Calculated properties

| formula | space group | theory | result |
|---|---|---|---|
| hexagonal Bi₂Si₃O₉ | #176 | Boltzmann equation in the hybrid HSE06 | off-diagonal share of the lattice thermal conductivity at 300 K in an HSE06 BTE calculation 10.36 %; ratio of maximum to minimum directional lattice thermal conductivity at 300 K from the Boltzmann transport equation with HSE06 1.17; HSE06 lattice thermal conductivity along the least conductive direction at 300 K 2.38 W/(m·K); mean relative phonon linewidth at 300 K (BTE, HSE06) 1.97 %; HSE06-BTE ⟨κl⟩ at 300 K 2.66 W/(m·K) |
| orthorhombic K₂SiAs₂ | #72 | Boltzmann equation in the hybrid HSE06 | off-diagonal share of the lattice thermal conductivity at 300 K in an HSE06 BTE calculation 8.36 %; ratio of maximum to minimum directional lattice thermal conductivity at 300 K from the Boltzmann transport equation with HSE06 3.26; min. principal κL (300 K, BTE, HSE06) 0.77 W/(m·K); mean relative phonon linewidth at 300 K (BTE, HSE06) 3.09 %; directionally averaged HSE06 κL at 300 K 1.4 W/(m·K) |
| tetragonal Zn₂OS | #122 | Boltzmann equation in the hybrid HSE06 | off-diagonal share of the lattice thermal conductivity at 300 K in an HSE06 BTE calculation 1.05 %; maximum-to-minimum directional phonon thermal conductivity ratio at 300 K from HSE06 1.05; HSE06 lattice thermal conductivity along the least conductive direction at 300 K 20.05 W/(m·K); mean phonon Γ/ω (HSE06, 300 K) 1.4 %; HSE06-BTE ⟨κl⟩ at 300 K 20.35 W/(m·K) |
| orthorhombic SrGaO(BO₃) | #37 | Boltzmann equation in the hybrid HSE06 | off-diagonal share of the lattice thermal conductivity at 300 K in an HSE06 BTE calculation 24.83 %; ratio of maximum to minimum directional lattice thermal conductivity at 300 K from the Boltzmann transport equation with HSE06 1.96; HSE06 lattice thermal conductivity along the least conductive direction at 300 K 1.16 W/(m·K); mean relative phonon linewidth at 300 K (BTE, HSE06) 3.67 %; HSE06-BTE ⟨κl⟩ at 300 K 1.66 W/(m·K) |
| CdAsP | I212121 | Boltzmann equation in the hybrid HSE06 | off-diagonal share of the lattice thermal conductivity at 300 K in an HSE06 BTE calculation 1.70 %; ratio of maximum to minimum directional lattice thermal conductivity at 300 K from the Boltzmann transport equation with HSE06 1.69; min. principal κL (300 K, BTE, HSE06) 3.37 W/(m·K); mean relative phonon linewidth at 300 K (BTE, HSE06) 1.54 %; directionally averaged HSE06 κL at 300 K 4.34 W/(m·K) |
| LiYSiO4 | P21/c | Boltzmann equation in the hybrid HSE06 | off-diagonal share of the lattice thermal conductivity at 300 K in an HSE06 BTE calculation 7.00 %; maximum-to-minimum directional phonon thermal conductivity ratio at 300 K from HSE06 1.49; HSE06 lattice thermal conductivity along the least conductive direction at 300 K 5.21 W/(m·K); mean phonon Γ/ω (HSE06, 300 K) 1.8 %; HSE06-BTE ⟨κl⟩ at 300 K 6.50 W/(m·K) |
| tetragonal ZnBeSe₂ | #122 | Boltzmann equation in the hybrid HSE06 | off-diagonal share of the lattice thermal conductivity at 300 K in an HSE06 BTE calculation 0.93 %; ratio of maximum to minimum directional lattice thermal conductivity at 300 K from the Boltzmann transport equation with HSE06 1.02; min. principal κL (300 K, BTE, HSE06) 17.90 W/(m·K); mean relative phonon linewidth at 300 K (BTE, HSE06) 0.53 %; HSE06-BTE ⟨κl⟩ at 300 K 18.01 W/(m·K); orientation-averaged phonon thermal conductivity at 300 K for a crystallite size of 20 nm, calculated with the HSE06 hybrid functional 3.54 W/(m·K) |
| orthorhombic Gd₂TiO₅ | - | Boltzmann equation in the hybrid HSE06 | off-diagonal share of the lattice thermal conductivity at 300 K in an HSE06 BTE calculation 8.78 %; mean relative phonon linewidth at 300 K (BTE, HSE06) 2.37 % |
| LuOF | P21/c | Boltzmann equation in the hybrid HSE06 | off-diagonal share of the lattice thermal conductivity at 300 K in an HSE06 BTE calculation 4.14 %; ratio of maximum to minimum directional lattice thermal conductivity at 300 K from the Boltzmann transport equation with HSE06 1.67; min. principal κL (300 K, BTE, HSE06) 5.30 W/(m·K); mean relative phonon linewidth at 300 K (BTE, HSE06) 2.08 %; HSE06-BTE ⟨κl⟩ at 300 K 7.14 W/(m·K); orientation-averaged phonon thermal conductivity at 300 K for a crystallite size of 20 nm, calculated with the HSE06 hybrid functional 3.32 W/(m·K) |
| trigonal GaSiO₃ | #162 | Boltzmann equation in the hybrid HSE06 | off-diagonal share of the lattice thermal conductivity at 300 K in an HSE06 BTE calculation 1.01 %; ratio of maximum to minimum directional lattice thermal conductivity at 300 K from the Boltzmann transport equation with HSE06 1.65; min. principal κL (300 K, BTE, HSE06) 30.97 W/(m·K); mean relative phonon linewidth at 300 K (BTE, HSE06) 0.71 %; HSE06-BTE ⟨κl⟩ at 300 K 44.29 W/(m·K); orientation-averaged phonon thermal conductivity at 300 K for a crystallite size of 20 nm, calculated with the HSE06 hybrid functional 6.59 W/(m·K) |
| Ca2Sb2O7 | Imma | Boltzmann equation in the hybrid HSE06 | off-diagonal share of the lattice thermal conductivity at 300 K in an HSE06 BTE calculation 23.92 %; ratio of maximum to minimum directional lattice thermal conductivity at 300 K from the Boltzmann transport equation with HSE06 1.36; min. principal κL (300 K, BTE, HSE06) 2.41 W/(m·K); mean relative phonon linewidth at 300 K (BTE, HSE06) 4.82 %; directionally averaged HSE06 κL at 300 K 2.8 W/(m·K) |
| Rb2InGe4As7 | Cm | Boltzmann equation in the hybrid HSE06 | off-diagonal share of the lattice thermal conductivity at 300 K in an HSE06 BTE calculation 5.79 %; mean relative phonon linewidth at 300 K (BTE, HSE06) 1.65 % |